DFT results

Calculations on Nb$_{2}$TaTiSi$_{2}$ (space group #71) with PET-OMat-S (machine-learned potential) yield an ω$_{max}$(Γ) of the simulation cell of 402.0 cm⁻¹. Calculations on CsKAgAs (space group #40) with PBEsol+D3(BJ) yield a hole effective mass (harmonic mean over directions) of 2.095 m_0. Calculations on Ti$_{2}$MoSi$_{6}$ (space group #21) with r2SCAN yield a K$_{0}$ of 172 GPa. Calculations on Li$_{7}$O$_{2}$Cl$_{3}$ (space group #139) with MACE-MPA-0 (machine-learned potential) yield a volume of 13.1 Å^3/atom. Calculations on TiPdNiGa (space group #216) (keeping the TiPdNiAl lattice) with HSE06 yield a magnetic moment per atom of 0.08 Bohr magnetons per atom. With r2SCAN, we obtain for ScIrAg$_{6}$ (space group #225) an enthalpy of formation of 0.14 eV atom⁻¹. With HSE06, we obtain for Sc2CrS4 (space group C2/m) a volume of 20.3 Å^3/atom. With SevenNet-l3i5 (machine-learned potential), we obtain for Ga$_{3}$Al$_{2}$Bi$_{3}$Sb$_{2}$ (space group #5) (under biaxial strain of +0.8% in the (001) plane) a lowest ω$_{opt}$(Γ) (< 0 if imaginary) of 47.51 cm⁻¹. Calculations on Ta$_{3}$Nb$_{2}$Mo (space group #65) with HSE06 yield a near-Fermi-level density of states (DOS, window half-width ≈ 0.4 eV) of 0.919 states/eV per atom, an ω$_{max}$(Γ) of the simulation cell of 218.0 cm⁻¹ and an E$_{mix}$ (ref. Nb$_{5}$Mo and Ta$_{5}$Mo, both Cmmm) of -23.78 meV per atom. With LDA, we obtain for cubic ruthenium diselenide a theoretical bandgap of 0.30 eV. In the lab, it shows an optical gap of 1.0 eV (300 K, direct). Calculations on K2MgH3F (space group Immm) with r2SCAN yield a static dielectric constant of 6.9. Calculations on YAu$_{2}$ (space group #139) with LDA yield a volume of 19.6 Å^3/atom.